DFT results

r2SCAN on PBEsol geometries run on platinum (Fm3̄m), substitutional Au on the Pt site at the 1/2⟨110⟩ 60° dislocation, b = 1/2⟨110⟩, line direction ⟨110⟩, slip plane (111), defect spacing of 8.3 Å along the line (remark: this method missed its lab check in other metals) finished: binding energy to the dislocation (positive if they attract) = 0.27 eV
HSE06 on r2SCAN geometries run on silicon carbide (P6₃mc), In_Si at the Si core of the basal-plane 90° Shockley partial dislocation, 4H polytype, Burgers vector 1/3⟨1-100⟩, line along ⟨11-20⟩, glide plane (0001), core structure: glide set, with the single-period reconstruction, one defect per 12.3 Å of line (remark: the same calculation in r2SCAN missed its lab check in Si; the clean core has a lower form, which was corrected for) finished: binding energy to the dislocation (positive if they attract, Fermi level 0.76 eV above the valence band) = 1.87 eV, binding energy to the dislocation (positive if they attract, Fermi level 2.61 eV above the valence band) = 1.03 eV
r²SCAN run on silicon (Fd3̄m), Si vacancy at the vacancy-type Frank partial, Burgers vector 1/3⟨111⟩, line along ⟨110⟩, fault plane (111), core structure: 5/7 ring, with every atom fourfold, one defect per 15.4 Å of line (remark: this method missed its lab check; may include the metastable core's own relaxation) finished: binding energy to the dislocation (positive if they attract, charge 0) = 2.83 eV, binding energy to the dislocation (positive if they attract, charge +1) = 3.06 eV, binding energy to the dislocation (positive if they attract, charge -1) = 2.82 eV
HSE06 on r2SCAN geometries run on aluminum nitride (P6₃mc), Ca substituting for Al at a c-type threading screw dislocation (TSD), pure screw, b = [0001] along its own line, minimum-energy core found, single defect in a cell 10.0 Å long along the line (remark: the same calculation in r2SCAN missed its lab check in Si) finished: binding energy to the dislocation (positive if they attract, charge -1) = 4.19 eV, binding energy to the dislocation (positive if they attract, charge 0) = 5.23 eV
HSE06 on r2SCAN geometries run on gallium(III) arsenide (F4̄3m), nickel interstitial at the Ga-core Lomer edge dislocation, Burgers vector 1/2⟨110⟩, line along ⟨110⟩, glide plane (001), core structure: 5/7 ring, one defect per 16.0 Å of line (remark: the same calculation in r2SCAN missed its lab check in Si; may be much too strong, as the cell's other dislocations add to the shear; includes the potential of a charged line, which depends on the cell; the crystal between the cell's cores is strongly sheared) finished: binding energy to the dislocation (positive if they attract, Fermi level 47% of the way up the gap, charge +1 at the core and 0 in the bulk) = 0.66 eV, binding energy to the dislocation (positive if they attract, charge +1) = 0.70 eV
GGA-PBEsol run on W (Im-3m), Mg on W's site at the ⟨100⟩ edge dislocation, Burgers vector ⟨100⟩, line along ⟨011⟩, glide plane (011), one defect per 8.9 Å of line (remark: the same calculation in r2SCAN missed its lab check) finished: binding energy to the dislocation (positive if they attract) = 1.15 eV
HSE06 on r2SCAN geometries run on GaSb (F-43m), Si on Sb's site at the Sb core of the 30° Shockley partial, Burgers vector 1/6⟨112⟩, line along ⟨110⟩, glide plane (111), core structure: glide set, with its core atoms paired along the line, one defect per 17.3 Å of line (remark: the same calculation in r2SCAN missed its lab check in Si; includes the potential of a charged line, which depends on the cell; an electronic state is unsure) finished: binding energy to the dislocation (positive if they attract, charge -1) = 0.26 eV